| formula | symmetry | method | calculated Vickers hardness (empirical relation) [GPa] | longitudinal sound velocity v_l (polycrystalline) [km/s] | transverse sound velocity v_t of the polycrystalline aggregate [km/s] | Debye temperature derived from elastic moduli [K] |
|---|---|---|---|---|---|---|
| ordered AlAs₀.₂₅P₀.₇₅ | P-43m | PBEsol | 6.655 | 7.218 | 4.023 | 483.2 |